formula  space group  system  theory  remark  result  lab value
Mo2Ta5  R-3m, rhombohedral  (0001) face, t_film = 6.5 Å  r2SCAN+SOC  -  average DOS within approximately ±0.2 eV of the Fermi level 1.492 states/eV per atom  -
HfGeO4  I41/a  Mn substituting for Ge, 1 in 4  DFT (PBEsol)  -  substitution energy E_sub 1.1 eV  -
PdN2O6  -  neutral O vacancy (site 1 of 3) in a sheet, periodic cell with 36 atoms  hybrid DFT (HSE06)  doubtful  ionization potential 8.4 eV  -
Cd3Zn3S4Se2  Cm  -  r2SCAN+rVV10  -  formation energy from the elements -0.9 eV per atom  -
InCu2O4  I41/a, tetragonal  neutral In antisite on the Cu site, pure-element reservoirs, 28-atom supercell  DFT (r2SCAN)  -  energy of formation -1.1 eV  -
Cu5Ag2  I4/mmm, tetragonal  -  MACE-MPA-0 (machine-learned potential)  -  volume 14 Å3/atom  -
AgCo2Ru  P3m1, trigonal  (11-20) face, t_film = 6.6 Å  r2SCAN+rVV10  -  calculated bandgap 0.0 eV  -
L12 FeNi3  Pm-3m  -  DFT (PBEsol)  -  theoretical density 9.086 g/cm3; mean nearest-neighbor separation 2.465 Å; lattice constant a 3.487 Å; average bond length from Ni to its 12 closest atoms 2.465 Å; average bond length from Fe to its 12 closest atoms 2.465 Å  a = 3.55 Å (cP4)
Co2PdPt3Si6  Pmm2, orthorhombic  -  PET-OMat-S (machine-learned potential)  -  formation energy from the elements -0.5 eV per atom  -
Mg2B  P-3m1, trigonal  C substituting for B, 1 out of 18  DFT (PBEsol)  -  average DOS within approximately ±0.4 eV of the Fermi level 0.303 states/eV per atom  -
SnAgBa  P4/nmm, tetragonal  (100) face, t_film = 9.7 Å  DFT (r2SCAN)  -  surface energy γ 0.6 J/m^2  -
delafossite InAgO2  R-3m, rhombohedral  Al substituting for Ag, 1 out of 16  PET-OMat-S (machine-learned potential)  -  substitution energy E_sub -1.8 eV  -
VHf6As2  P-62m, hexagonal  (10-10) face, t_film = 12.7 Å  DFT (PBEsol)  -  surface energy γ 1.7 J/m^2  -
NbTi2Mo2S10  Cm  neutral Ti vacancy (site 2 of 2), 30-atom cell  rVV10  doubtful: the cell, or its vacuum, may be too small for this result  average DOS within approximately ±0.4 eV of the Fermi level 0.474 states/eV per atom  -
BiNbO4  P-1  Ir substituting for Nb (site 1 of 2), 1 in 4  DFT (r2SCAN)  -  M_tot per cell 2 μ_B; maximum local spin moment 0.800 μ_B  -
Cs2In3  I4/mmm  -  DFT (r2SCAN)  doubtful: it includes the strain energy of another functional's geometry  formation energy from the elements -0.3 eV per atom  -
Sc2MgB6  P6/mmm, hexagonal  (10-10) face, t_film = 18.6 Å  vdW-DF-cx  -  average DOS within approximately ±0.2 eV of the Fermi level 0.230 states/eV per atom  -
Sn3Pd2Y3  P-62m, hexagonal  (10-10) face, t_film = 6.5 Å  vdW-DF2  doubtful  average DOS within approximately ±0.2 eV of the Fermi level 0.777 states/eV per atom  -
rhombohedral NiLaO3  -  Bi substituting for Ni, 1 out of 8  DFT (r2SCAN)  -  average DOS within approximately ±0.4 eV of the Fermi level 0.245 states/eV per atom  -
AlMoHf6  I4/mmm, tetragonal  (100) face, t_film = 11.3 Å  hybrid DFT (HSE06)  doubtful: it includes the strain energy of another functional's geometry  surface energy γ 1.9 J/m^2  -
Cd6SSe2Te3  P-4m2, tetragonal  neutral Se vacancy, periodic cell with 24 atoms  DFT (r2SCAN)  -  mean radial displacement of the defect's first coordination shell (positive outward) 0.004 Å; displacement d_max of the most displaced host atom 0.825 Å  -
AgCoRuNb  Pmmm, orthorhombic  -  DFT (PBEsol)  doubtful: the average over energy may be far from the value at the Fermi level itself, and can even change the other way  spin polarization near EF -43.56 %  -
SnSbAs2  R3m, rhombohedral  Pb substituting for Sb, 1 out of 7  r2SCAN+rVV10+SOC  -  average DOS within approximately ±0.4 eV of the Fermi level 0.377 states/eV per atom  -
SnCa3Se4  P4/mmm, tetragonal  (110) face, t_film = 5.9 Å  r2SCAN+SOC  -  surface energy γ 0.4 J/m^2  -